DFT results

## HfO2 (space group Pca21), Si on Hf's site next to Si on Hf's site, charge -1, spin 1/2, about C1 symmetry, nucleus: O with 2 Si at 1.69 to 1.81 Å and 1 Hf at 2.53 Å, 1.69 Å from the atom with the most spin
DD-PBE0 on HSE06 geometries results
remark: this charge is never the stable one; the electron may be partly the host's own; the sign means little, as η is near 1
e²qQ/h for ¹⁷O: -5.03 MHz

## baddeleyite (zirconia), La-on-Zr substitution complexed with a Ti-on-Zr substitution, charge 0, spin 1/2, about C1 symmetry, nucleus: O with 3 Zr at 2.06 to 2.14 Å, 2.68 Å from the atom with the most spin
PBEsol on HSE06 geometries results
remark: a lower, rearranged state exists; the sign means little, as η is near 1
e²qQ/h for ¹⁷O: -0.35 MHz

## alpha-Al2O3 (space group R-3c), C on Al's site next to Si on Al's site, charge -1, spin 1/2, about C1 symmetry, nucleus: O with 3 Al at 1.76 to 1.84 Å, 2.29 Å from the atom with the most spin
r2SCAN on HSE06 geometries results
e²qQ/h for ¹⁷O: 2.94 MHz
N↑ − N↓ in the atom's Voronoi cell: 0.096 electrons

## ordered Hf0.5Zr0.5O2 (space group Pc), Mg-on-Hf substitution complexed with a W-on-Hf substitution, polar orthorhombic phase, Hf and Zr in alternate (001) planes, charge -1, spin 1/2, about C1 symmetry, nucleus: O with 2 Zr at 2.13 to 2.22 Å, 1 W at 2.15 Å and 1 Mg at 2.16 Å, 2.15 Å from the atom with the most spin
r2SCAN on HSE06 geometries results
remark: the sign means little, as η is near 1
e²qQ/h for ¹⁷O: -1.60 MHz

## beta-gallium oxide (space group C2/m), Mg-on-Ga substitution complexed with a Si-on-Ga substitution, charge +1, spin 1/2, on the Ga site with 4 O at a mean 1.84 Å and the Ga site with 6 O at a mean 2.00 Å, about C1 symmetry, nucleus: O with 2 Ga at 1.92 to 2.09 Å and 1 Mg at 2.14 Å, with the most spin
r2SCAN on HSE06 geometries results
e²qQ/h for ¹⁷O: -11.4 MHz
N↑ − N↓ in the atom's Voronoi cell: 0.742 electrons

## HfSiO4 (hafnium silicate) (space group I41/amd), P-on-Si substitution complexed with a Ti-on-Hf substitution, charge -2, spin 1/2, about C1 symmetry, nucleus: O with 1 P at 1.57 Å, 1 Hf at 2.10 Å and 1 Ti at 2.55 Å, 2.55 Å from the atom with the most spin
r2SCAN on HSE06 geometries results
e²qQ/h for ¹⁷O: -5.30 MHz
N↑ − N↓ in the atom's Voronoi cell: 0.005 electrons